Ti4Nb2Ni9 (Cm) / r2SCAN+rVV10 / formation energy -0.3 eV/atom
Sr4Mg3 (I4/mmm) / SevenNet-0 (machine-learned potential) / formation energy 0.0 eV/atom
NiAlP (F-43m) / DFT (LDA) (remark: doubtful: it includes the strain energy of another functional's geometry) / formation energy -0.6 eV/atom
ordered IrIn0.2Al0.8 (P4/mmm) / optPBE-vdW (remark: doubtful: it includes the strain energy of another functional's geometry) / formation energy -0.8 eV/atom
Sr2Pt2InSn3 (Cm) / PET-MAD-S 1.6 (machine-learned potential) / formation energy -0.8 eV/atom
SnPbGe3Si (Cm) / SevenNet-l3i5 (machine-learned potential) / formation energy 0.1 eV/atom
Mn2AlSi (I4/mmm) / SOGGA (remark: doubtful: it includes the strain energy of another functional's geometry) / formation energy -0.3 eV/atom
RbBi2Br7 (P-1) / hybrid DFT (HSE06) (remark: doubtful: it includes the strain energy of another functional's geometry) / formation energy -1.1 eV/atom
Ga2AlInAs2Sb2 (C2/m) / DFT (PBEsol) / formation energy 0.0 eV/atom
Ca2AgIn (Pmma) / MS1 (remark: doubtful: it includes the strain energy of another functional's geometry) / formation energy -0.4 eV/atom
Mn5Fe7Co2Ge2 (Pm) / MACE-MPA-0 (machine-learned potential) / formation energy 0.0 eV/atom
ζ-Cu10Sn3 (P63/m) / hybrid DFT (HSE06) (remark: doubtful: it includes the strain energy of another functional's geometry) / formation energy 0.0 eV/atom
Sc2AgGa2 (C2/m) / MACE-MPA-0 (machine-learned potential) / formation energy -0.5 eV/atom
BaSrRu2O6 (Imm2) / DFT (r2SCAN) / formation energy -2.1 eV/atom
MgZnSi2O6 (C2/c) / DFT (LDA) (remark: doubtful: it includes the strain energy of another functional's geometry) / formation energy -2.9 eV/atom
Fr3IrF6 (Fm-3m) / r2SCAN+D3(BJ) / formation energy -2.5 eV/atom
BeHgS2 (Pmn21) / DFT (r2SCAN) / formation energy -0.7 eV/atom
HfNb3CN2 (Imm2) / r2SCAN+rVV10 / formation energy -1.2 eV/atom
In8Ga (I4/mmm) / MS-PBEl (remark: doubtful: it includes the strain energy of another functional's geometry) / formation energy 0.0 eV/atom
Hf2Ti2P5 (C2/m) / PET-MAD-S 1.6 (machine-learned potential) / formation energy -1.2 eV/atom
CaCu2O2 (I41/amd) / DFT (PBEsol) / formation energy -1.4 eV/atom
RbIrTe2 (R-3m) / DFT (PBEsol) / formation energy -0.5 eV/atom
YScVAsO8 (I-4m2) / revTPSS / formation energy -2.6 eV/atom
NaBa3P (P63/mmc) / DFT (PBEsol) / formation energy -0.5 eV/atom
CaYNi2As2 (P-3m1) / DFT (r2SCAN) / formation energy -1.1 eV/atom
Sc2STe2 (Cm), 2D sheet, 1 layer / r2SCAN+D3(BJ) / formation energy -1.4 eV/atom
Rb2CaZn2S4 (C2/m) / SevenNet-0 (machine-learned potential) / formation energy -1.3 eV/atom
L12 Fe3Ni (Pm-3m) / PET-OMat-S (machine-learned potential) / formation energy 0.1 eV/atom
Rb2CaCl2I2 (I4/mmm) / PET-MAD-S 1.6 (machine-learned potential) / formation energy -2.3 eV/atom
Ti3SiO8 (P3m1) / DFT (PBEsol) / formation energy -3.0 eV/atom
CoPdSb2 (P-3m1) / DFT (r2SCAN) / formation energy -0.2 eV/atom
Hf2VSnS8 (P2/m), 2D sheet, 1 layer / rVV10 / formation energy -1.1 eV/atom